Calculated properties

## clean m-HfO2(001), F atom (bonded to N; one of 2 alike) of intact adsorbed NF3, surface coverage 0.95 nm⁻²
HSE06 ΔSCF on r2SCAN+rVV10 geometries results
remark: not checked against measurements; the surface is metastable, as it has a lower form; at best metastable, as a reacted form is lower; less sure, as electrons probably drifted into a level that the hole pulls down
F 1s BE shift (reference: F attached to N in NF3 vapor): -0.11 eV